Simulation summary

r²SCAN gives TiCuGaSi [P4/nmm, No. 129] a principal EFG component V_zz at the Si site of 4.33 ×10²¹ V/m² and an asymmetry parameter of the electric field gradient at Si of 0.00.
r2SCAN+rVV10 predicts that Tl3Bi3PaSe8 [R-3m, No. 166] has a principal EFG component V_zz at the Tl site of -6.18 ×10²¹ V/m², an asymmetry parameter of the electric field gradient at Tl of 0.43, a principal EFG component V_zz at the Bi site of 7.65 ×10²¹ V/m², an asymmetry parameter of the electric field gradient at Bi of 0.57, a Bi NQCC (absolute value) of 78.1 MHz and a position of the highest-frequency peak in the bismuth NQR spectrum of 12.7 MHz.
r²SCAN gives TlIn(SeO4)2 [C2/m] a principal EFG component V_zz at the Tl site of -7.80 ×10²¹ V/m², an asymmetry parameter of the electric field gradient at Tl of 0.35, a principal EFG component V_zz at the In site of -1.64 ×10²¹ V/m², an asymmetry parameter of the electric field gradient at In of 0.81, an In NQCC (absolute value) of 30.6 MHz and a position of the highest-frequency peak in the indium NQR spectrum of 4.83 MHz.
r2SCAN+rVV10 predicts that C5H7N3O2S [P2_1/c, No. 14] has a principal EFG component V_zz at the S site of -21.5 ×10²¹ V/m², an asymmetry parameter of the electric field gradient at S of 0.91, a S NQCC (absolute value) of 36.1 MHz and a position of the highest-frequency peak in the sulfur NQR spectrum of 20.4 MHz.
r²SCAN predicts that NiRu2Ir6 [C2/m, No. 12] has a principal EFG component V_zz at the Ni site of 1.43 ×10²¹ V/m², an asymmetry parameter of the electric field gradient at Ni of 0.17, a Ni NQCC (absolute value) of 5.61 MHz, a position of the highest-frequency peak in the nickel NQR spectrum of 2.82 MHz, a principal EFG component V_zz at the Ru site of -1.92 ×10²¹ V/m² and an asymmetry parameter of the electric field gradient at Ru of 0.02.
r²SCAN predicts that ZrAl2Si [I-4m2, No. 119] has a principal EFG component V_zz at the Zr site of -3.20 ×10²¹ V/m², an asymmetry parameter of the electric field gradient at Zr of 0.00, a Zr NQCC (absolute value) of 13.6 MHz, a position of the highest-frequency peak in the zirconium NQR spectrum of 4.09 MHz, a principal EFG component V_zz at the Si site of -0.68 ×10²¹ V/m² and an asymmetry parameter of the electric field gradient at Si of 0.00.
r²SCAN gives LaPt3As [P4/nmm, No. 129] a principal EFG component V_zz at the La site of 0.25 ×10²¹ V/m², an asymmetry parameter of the electric field gradient at La of 0.00, a La NQCC (absolute value) of 1.24 MHz, a position of the highest-frequency peak in the lanthanum NQR spectrum of 0.265 MHz, a principal EFG component V_zz at the As site of 2.27 ×10²¹ V/m² and an asymmetry parameter of the electric field gradient at As of 0.00.
r2SCAN+rVV10 gives Sb2OF8 [P2/c, No. 13] a principal EFG component V_zz at the O site of 16.9 ×10²¹ V/m², an asymmetry parameter of the electric field gradient at O of 0.28, an O NQCC (absolute value) of 10.5 MHz and a position of the highest-frequency peak in the oxygen NQR spectrum of 3.09 MHz.
r²SCAN predicts that KTlSn2F6 [C2/c] has a principal EFG component V_zz at the Sn site of -23.9 ×10²¹ V/m² and an asymmetry parameter of the electric field gradient at Sn of 0.23.
r²SCAN gives La2Mg4RhIr [Amm2, No. 38] a principal EFG component V_zz at the Rh site of 12.0 ×10²¹ V/m² and an asymmetry parameter of the electric field gradient at Rh of 0.51.
r²SCAN gives Rb2Eu(CO3)2 [R-3m, No. 166] a principal EFG component V_zz at the Rb site of 5.31 ×10²¹ V/m², an asymmetry parameter of the electric field gradient at Rb of 0.00, a Rb NQCC (absolute value) of 17.1 MHz, a position of the highest-frequency peak in the rubidium NQR spectrum of 8.57 MHz, a principal EFG component V_zz at the Eu site of 0.48 ×10²¹ V/m² and an asymmetry parameter of the electric field gradient at Eu of 0.00.
r2SCAN+rVV10 gives Sn3Te2Se [C2/c, No. 15] a principal EFG component V_zz at the Se site of 2.99 ×10²¹ V/m² and an asymmetry parameter of the electric field gradient at Se of 0.44.
r2SCAN+rVV10 predicts that Ba2La3Se6 [C2/m, No. 12] has a principal EFG component V_zz at the Ba site of -4.71 ×10²¹ V/m², an asymmetry parameter of the electric field gradient at Ba of 0.01, a Ba NQCC (absolute value) of 26.9 MHz and a position of the highest-frequency peak in the barium NQR spectrum of 13.4 MHz.
r²SCAN gives YScWO6 [P-31c] a principal EFG component V_zz at the Y site of -0.23 ×10²¹ V/m², an asymmetry parameter of the electric field gradient at Y of 0.00, a principal EFG component V_zz at the Sc site of 1.76 ×10²¹ V/m², an asymmetry parameter of the electric field gradient at Sc of 0.00, a Sc NQCC (absolute value) of 9.36 MHz and a position of the highest-frequency peak in the scandium NQR spectrum of 2.01 MHz.
r²SCAN predicts that Cu2MgTiS4 [I-42m, No. 121] has a principal EFG component V_zz at the S site of 1.80 ×10²¹ V/m², an asymmetry parameter of the electric field gradient at S of 0.95, a S NQCC (absolute value) of 3.02 MHz and a position of the highest-frequency peak in the sulfur NQR spectrum of 1.72 MHz.
r²SCAN gives Y4RuPd2 [R-3m, No. 166] a principal EFG component V_zz at the Ru site of 1.44 ×10²¹ V/m², an asymmetry parameter of the electric field gradient at Ru of 0.00, a Ru NQCC (absolute value) of 16.0 MHz, a position of the highest-frequency peak in the ruthenium NQR spectrum of 4.80 MHz, a principal EFG component V_zz at the Pd site of -3.20 ×10²¹ V/m² and an asymmetry parameter of the electric field gradient at Pd of 0.00.